InTi7O16 in Immm was studied in r2SCANh, where its V/N equals 10.7 Å³/atom.

magnesium zirconate (MgZrO3) in R3c was studied in DFT-r2SCAN, where its high-frequency dielectric constant ε∞ (r2SCAN) equals 4.02.

Within DFT-HSE06, TlI in Fm-3m is found to have a calculated band-gap energy of 2.61 eV. When TlI (Cmcm) is measured, the band gap is 2.8 eV.

Within DFT-r2SCAN, Cu7Ag(110) in Pmmm is found to have a r2SCAN-calculated energy of nondissociative adsorption of H2O of -0.32 eV.

Within G0W0 with the Wannier-Mott model (from r2SCAN), lithium zinc antimonide (LiZnSb) in F-43m (remark: estimated for the indirect exciton, with the direct one at 1.63 eV, and with the binding by the Wannier-Mott model) is found to have a calculated optical bandgap at the G0W0/BSE level of 1.54 eV.

Cs2ZnTe2 in Ibam was studied in G0W0@r2SCAN, where its calculated QP gap at the G0W0 level equals 3.66 eV.

Within DFT-r2SCAN, SrHg7Zn8S16(2-15) in P1 is found to have a surface energy σ of 0.29 J/m2.

Within DFT-r2SCAN, Cr5B6 in Cmmm is found to have a bulk elastic modulus of 253 GPa.